First-principles data

With r2SCAN+U, we obtain for RbLiFe2O4 (Pma2) a density of 3.69 g/cm³ and an energy above competing phases of 44 meV/atom.
Calculations on PuSI (Pmmn, #59) with r2SCAN+rVV10 yield a density of 6.22 g/cm³, an energy above competing phases of 42 meV/atom and a cohesive energy of 4.53 eV/atom.
Calculations on ordered Cs0.5Rb0.5AuO (Fmm2, #42) with r²SCAN yield a density of 6.96 g/cm³, an energy above competing phases of 7 meV/atom and a cohesive energy of 3.26 eV/atom.
Calculations on AgCuO2 (P2_1/c, #14) (ISPIN = 1) with r2SCAN+rVV10 yield a density of 7.45 g/cm³, a cohesive energy of 3.77 eV/atom and a states at Fermi level of 0.064 per eV per atom.
Measurements on KCaCl3 (chlorocalcite, Pnma) find a density of 2.155 g/cm³ (calculated from unit cell, X-ray). Calculations on KCaCl3 (R3c) with r2SCAN+rVV10 yield a density of 2.14 g/cm³ and a cohesive energy of 4.03 eV/atom.
With r²SCAN, we obtain for Si2O4N (Cm, #8) a density of 2.07 g/cm³ and a cohesive energy of 6.22 eV/atom.
Calculations on Li2Ba2Ca (I4/mmm, #139) with r²SCAN yield a density of 2.50 g/cm³, a cohesive energy of 1.78 eV/atom and a states at Fermi level of 0.82 per eV per atom.
Calculations on half-Heusler ZrRhSb with r²SCAN yield a density of 8.39 g/cm³, an energy above competing phases of -372 meV/atom and a cohesive energy of 5.68 eV/atom.